DFT results

Task: estimate the MS2 result for a (110)-oriented CrFeSi surface (F-43m, #216) (5.6 Å thin film) (remark: doubtful).
Answer: E_vac − E_F 4.68 eV

Q: What does r²SCAN+D3(BJ)-ATM give for a neutral Ta vacancy in a sheet of PtTa2Se6 (27-atom cell) (remark: doubtful)?
A: The E_vac − E_F is 5.25 eV.

Q: What does DFT (r2SCAN) give for a (100)-oriented WRh surface (Pmma, #51) (8.8 Å thin film)?
A: The E_vac − E_F is 4.85 eV.

Q: What does HISS give for a (11-20)-oriented Mg6Ir2Ag surface (P-3m1, #164) (6.8 Å thin film)?
A: The E_vac − E_F is 3.98 eV.

Task: estimate the hybrid DFT (HSE06) result for a thin film exposing the (110) face of YScCu (approximately 12 Å thick, indexed in the ordered unit cell, with Ag on the outermost Cu sites).
Answer: E_vac − E_F 3.18 eV

Task: estimate the hybrid DFT (HSE06) result for a (001)-oriented hafnium monoboride surface (Cmcm, #63) (6.4 Å thin film).
Answer: E_vac − E_F 3.18 eV

Q: What does DFT (r2SCAN) give for the (110) surface of TiCo2Si (Fm-3m) (8.0 Å film)?
A: The E_vac − E_F is 4.39 eV.

Task: estimate the DFT (r2SCAN) result for a (11-20)-oriented CoAgAl2 surface (P-3m1, #164) (8.5 Å thin film).
Answer: E_vac − E_F 4.23 eV

Task: estimate the DFT-PBEsol result for a neutral tellurium monovacancy (next to 3 Pd and 1 Ta) in a sheet of TaPdNiTe3 (calculated in a cell of 36 atoms) (remark: doubtful).
Answer: E_vac − E_F 4.50 eV

Task: estimate the DFT (r2SCAN) result for a (010)-oriented Ni5Si2 surface (Cccm, #66) (11.0 Å thin film).
Answer: E_vac − E_F 4.47 eV

Q: What does DFT-PBEsol give for a (010)-oriented KRuPb2O6 surface (P2_1/c, #14) (6.3 Å thin film)?
A: The E_vac − E_F is 4.99 eV.

Q: What does DFT (r2SCAN) give for a thin film exposing the (100) face of rhodium monoarsenide (~11 Å thick)?
A: The E_vac − E_F is 4.99 eV.

Q: What does DFT (r2SCAN) give for the (10-11) surface of Mn2Te3 (P63/mcm) (6.1 Å film)?
A: The E_vac − E_F is 4.72 eV.

Q: What does r²SCAN+rVV10 give for a (110)-oriented Hf5Te4 surface (I4/m, #87) (22.5 Å thin film)?
A: The E_vac − E_F is 3.54 eV.

Q: What does optPBE-vdW give for the (100) surface of CeCuOTe (P4/nmm) (12.1 Å film)?
A: The E_vac − E_F is 2.80 eV.

Task: estimate the rev-vdW-DF2 result for a (100)-oriented Nb2Ir2In surface (P4/mbm, #127) (7.7 Å thin film).
Answer: E_vac − E_F 4.52 eV

Q: What does hybrid DFT (HSE06) give for a (10-10)-oriented IrNi surface (R-3m, #166) (6.1 Å thin film)?
A: The E_vac − E_F is 4.97 eV.

Q: What does hybrid DFT (HSE06) give for a thin film exposing the (110) face of PdAu8 (thickness ≈ 12 Å, indexed as {100} in the underlying cubic cell, Cu substituted for the outermost Au) (remark: doubtful)?
A: The E_vac − E_F is 4.11 eV.

Task: estimate the DFT-PBEsol result for a (110)-oriented TiNbSi4 surface (F222, #22) (6.2 Å thin film).
Answer: E_vac − E_F 4.23 eV

Task: estimate the DFT (r2SCAN) result for a (010)-oriented iron tetraboride surface (Pnnm, #58) (10.5 Å thin film).
Answer: E_vac − E_F 5.86 eV

Task: estimate the DFT (LDA) result for a (010)-oriented Zr2ZnSi surface (Amm2, #38) (9.5 Å thin film).
Answer: E_vac − E_F 3.99 eV

Task: estimate the DFT (r2SCAN) result for the (0001) surface of NiAu4Sn10 (R-3m) (19.9 Å film).
Answer: E_vac − E_F 4.14 eV

Task: estimate the DFT-PBEsol result for a (110)-oriented CaYRh2 surface (P4/mmm, #123) (9.5 Å thin film).
Answer: E_vac − E_F 3.38 eV

Q: What does DFT (r2SCAN) give for a thin film exposing the (001) face of ScZr2Fe (approximately 8 Å thick, indexed in the ordered unit cell, with Mn on the outermost Fe sites)?
A: The E_vac − E_F is 3.59 eV.